Calculated properties

## bare (110)-oriented surface of rutile-structured SnO₂, N atom (in C9H17HfN2; bonded to 2 C and Hf; N-C 1.41 to 1.44 Å, N-Hf 2.12 Å) of reacted HfCp(NMe2)3 (split into C9H17HfN2 (on O) and C2H6N (on Sn)), coverage 0.78 per nm²
r2SCAN on r2SCAN+rVV10 geometries results
remark: other products may be lower
ground-state Bader charge of N: -1.29 e
QTAIM charge of N in the presence of the core hole, including the hole's charge: -1.21 e
change in adsorbate Bader electron population from the ground state to the core-hole state (overestimates electron transfer): 0.28

## bare Ru(0001) surface, N atom (bonded to 3 C and Al) of intact adsorbed AlH3(NMe3), coverage 0.99 per nm²
r2SCAN on r2SCAN+rVV10 geometries results
remark: the hole is probably overscreened in this small cell
QTAIM charge of N in the presence of the core hole, including the hole's charge: -1.21 e
change in adsorbate Bader electron population from the ground state to the core-hole state (overestimates electron transfer): 0.47

## Si₃N₄(0001) (β phase, OH: 6.0 nm⁻², NH: 6.0 nm⁻²), N atom (in C12H33HfN4; bonded to 2 C and Hf; one of 3 alike) of reacted Hf(NEtMe)4 (turned into C12H33HfN4 (with H from the slab, on O)), coverage 0.67 per nm²
r2SCAN on r2SCAN+rVV10 geometries results
remark: the surface is metastable, as it has a lower form; other products may be lower
ground-state Bader charge of N: -1.28 e
QTAIM charge of N in the presence of the core hole, including the hole's charge: -1.20 e
change in adsorbate Bader electron population from the ground state to the core-hole state (overestimates electron transfer): 0.10
max–min spread in initial-state N 1s chemical shifts among like atoms: 0.60 eV